| Formula | Space group | Theory | Result |
|---|---|---|---|
| GeSSe | P3m1 | rVV10 | c<sub>33</sub> 35.47 GPa; c<sub>44</sub> 8.54 GPa; Poisson's ratio (Voigt–Reuss–Hill average) 0.303 |
| intermetallic CaYPt<sub>4</sub>Ga<sub>2</sub> | P-6m2 | PBEsol | c<sub>33</sub> 123.7 GPa; c<sub>44</sub> 48.94 GPa; Poisson's ratio (Voigt–Reuss–Hill average) 0.323; isotropic aggregate V<sub>P</sub> 3.686 km s⁻¹; transverse sound velocity v<sub>t</sub> of the polycrystalline aggregate 1.884 km s⁻¹; Debye temperature (elastic) 237.9 K |
| MgIrP (magnesium iridium phosphide) | P-6m2 | PBEsol | c<sub>33</sub> 90.21 GPa; c<sub>44</sub> 25.92 GPa; direction-averaged Drude plasma frequency 6.712 eV; ab-plane unscreened plasma frequency 7.603 eV; ω<sub>p</sub> ∥ c 4.419 eV; direction-averaged ρλ 9.347 10⁻¹⁶ Ω m² |
| KLiS (potassium lithium sulfide) | P4/nmm | PBEsol | c<sub>33</sub> 45.96 GPa; c<sub>44</sub> 16.24 GPa; Poisson's ratio (Voigt–Reuss–Hill average) 0.240; isotropic aggregate V<sub>P</sub> 5.221 km s⁻¹; transverse sound velocity v<sub>t</sub> of the polycrystalline aggregate 3.052 km s⁻¹; Debye temperature (elastic) 365.1 K |
| intermetallic VMo<sub>2</sub>W<sub>3</sub> | P4/mmm | PBEsol | c<sub>33</sub> 510.7 GPa; c<sub>44</sub> 109.9 GPa; Poisson's ratio (Voigt–Reuss–Hill average) 0.305; isotropic aggregate V<sub>P</sub> 5.637 km s⁻¹; transverse sound velocity v<sub>t</sub> of the polycrystalline aggregate 2.987 km s⁻¹; Debye temperature (elastic) 402.2 K |
| KIrTe<sub>2</sub> (potassium iridium telluride) | P-3m1 | PBEsol0 | c<sub>33</sub> 66.20 GPa; c<sub>44</sub> 25.58 GPa; Poisson's ratio (Voigt–Reuss–Hill average) 0.254; isotropic aggregate V<sub>P</sub> 3.629 km s⁻¹; transverse sound velocity v<sub>t</sub> of the polycrystalline aggregate 2.084 km s⁻¹; Debye temperature (elastic) 229.0 K |
| ZrNb<sub>3</sub>S<sub>5</sub>Te<sub>3</sub> | P3m1 | rVV10 | c<sub>33</sub> 50.81 GPa; c<sub>44</sub> 13.43 GPa; Poisson's ratio (Voigt–Reuss–Hill average) 0.258 |
| intermetallic VCuAl | P4/nmm | PBEsol | c<sub>33</sub> 239.2 GPa; c<sub>44</sub> 101.8 GPa; direction-averaged Drude plasma frequency 4.488 eV; ab-plane unscreened plasma frequency 5.314 eV; ω<sub>p</sub> ∥ c 1.989 eV; direction-averaged ρλ 11.25 10⁻¹⁶ Ω m² |
| MgLiTeI | P3m1 | PBEsol | c<sub>33</sub> 51.43 GPa; c<sub>44</sub> 6.24 GPa; Poisson's ratio (Voigt–Reuss–Hill average) 0.336; isotropic aggregate V<sub>P</sub> 3.067 km s⁻¹; transverse sound velocity v<sub>t</sub> of the polycrystalline aggregate 1.524 km s⁻¹; Debye temperature (elastic) 164.3 K |
| intermetallic RuPt<sub>4</sub> | I4/m | HSE06 | c<sub>33</sub> 414.2 GPa; c<sub>44</sub> 132.1 GPa; Poisson's ratio (Voigt–Reuss–Hill average) 0.331; isotropic aggregate V<sub>P</sub> 4.726 km s⁻¹; transverse sound velocity v<sub>t</sub> of the polycrystalline aggregate 2.376 km s⁻¹; Debye temperature (elastic) 323.7 K |
| Hf<sub>2</sub>CSi | P6<sub>3</sub>/mmc | PBEsol | c<sub>33</sub> 310.1 GPa; c<sub>44</sub> 136.6 GPa; Poisson's ratio (Voigt–Reuss–Hill average) 0.232; isotropic aggregate V<sub>P</sub> 5.459 km s⁻¹; transverse sound velocity v<sub>t</sub> of the polycrystalline aggregate 3.226 km s⁻¹; Debye temperature (elastic) 430.1 K |
| GdSH | P6<sub>3</sub>/mmc | PBEsol | c<sub>33</sub> 170.5 GPa; c<sub>44</sub> 71.72 GPa; largest single-site spin moment (m<sub>max</sub>) 6.736 Bohr magnetons; Poisson's ratio (Voigt–Reuss–Hill average) 0.201; isotropic aggregate V<sub>P</sub> 5.210 km s⁻¹; transverse sound velocity v<sub>t</sub> of the polycrystalline aggregate 3.188 km s⁻¹ |